First-principles data

Crystal & Symmetry & Method & Remark & Formation energy [eV/atom] & measured \\
\hline
GeSb$_2$Se$_4$ & R$\bar{3}$m & vdW-DF-C09 & - & -0.09 & - \\
Sn$_3$C$_2$Ge & P6$_3$mc & MACE-MPA-0 (machine-learned potential) & doubtful: it includes the strain energy of another functional's geometry & 0.66 & - \\
Al$_2$YScAs$_4$ & I4/mmm & DFT (r2SCAN) & - & -0.85 & - \\
NiTiPd$_2$Ge$_2$ & P$\bar{6}$m2 & DFT-PBEsol & - & -0.38 & - \\
SnGeSi$_2$O$_8$ & Pmmm & DFT-PBEsol & - & -2.14 & - \\
ZrVGe4 & F222 & DFT-PBEsol & - & -0.39 & - \\
NbTaN$_2$ & P3m1 & DFT-PBE & - & -0.78 & - \\
AlLaK$_2$Te$_4$ & C2/m & MACE-MPA-0+D3(BJ) (machine-learned potential) & - & -1.02 & - \\
TiZrS$_2$Se$_2$ & P3m1 & MACE-MPA-0+D3(BJ) (machine-learned potential) & - & -1.37 & - \\
BiScSr$_2$O$_6$ & P4/mmm & LAK & doubtful: it includes the strain energy of another functional's geometry & -2.60 & - \\
Al$_2$Ni$_7$Si$_2$ & P$\bar{6}$m2 & DFT (LDA) & doubtful: it includes the strain energy of another functional's geometry & -0.55 & - \\
titanium monoantimonide (TiSb) & F$\bar{4}$3m & DFT (r2SCAN) & - & 0.14 & TiSb (P63/mmc): formation enthalpy -140.6 kJ/mol (combustion calorimetry) \\
Bi$_2$Rb$_3$K$_3$ & P$\bar{6}$m2 & PBE+D3(BJ) & doubtful: it includes the strain energy of another functional's geometry & -0.36 & - \\
AlAuO$_2$ & R$\bar{3}$m & DFT-PBE & - & -1.89 & - \\
MoW & Cmmm & PBE+rVV10L & doubtful: it includes the strain energy of another functional's geometry & 0.00 & - \\
titanium carbide (TiC) & P6$_3$/mmc & revTPSS & - & -0.68 & TiC (NaCl type, Fm-3m): formation enthalpy -185 kJ/mol (298 K) \\